rev-vdW-DF2 run on the reaction HCOOH* → CHOH* + O* on Ru(10-15) precovered with 1.8 (Cp) per nm², 1.69 nm² cell (remark: this method missed its lab check on clean surfaces' barriers; the clean surface was searched harder than the layer; the clean surface's cell may differ in width) finished: energy of the transition state less that on the clean surface, both relative to the gas = 0.12 eV
r2SCAN+rVV10//rev-vdW-DF2 run on CH₃OH* dissociation to CH₂OH* and H* on the Ir(211) surface at a Cp precoverage of 1.6 nm⁻², 1.82 nm² cell (remark: the same calculation in rev-vdW-DF2 missed its lab check on clean surfaces' barriers; the clean surface's cell may differ in width) finished: energy of the transition state less that on the clean surface, both relative to the gas = 0.21 eV
rev-vdW-DF2 run on the reaction RhCl3* → RhCl2* + Cl* on Rh(111) precovered with 23.8 B per nm², 1.01 nm² cell (remark: this method missed its lab check on clean surfaces' barriers; the layer has a lower arrangement that the search missed; the saddle has no imaginary mode on a rigid slab; the surface itself rearranges; counts from the reactant's rearranged layer; the saddle is mainly another motion than the bond's breaking; the clean surface's value is doubtful) finished: energy of the transition state less that on the clean surface, both relative to the gas = -1.10 eV
r2SCAN+rVV10//rev-vdW-DF2 run on the reaction MoO2F2* + Zn* → MoO2F* + ZnF* on Mo(110) precovered with 14.3 Zn per nm², 1.12 nm² cell (remark: the same calculation in rev-vdW-DF2 missed its lab check on clean surfaces' barriers; the clean surface's value is doubtful; the barrier may be too low, as DFT didn't follow the whole path; only an estimate, as no saddle converged) finished: energy of the transition state less that on the clean surface, both relative to the gas = 2.97 eV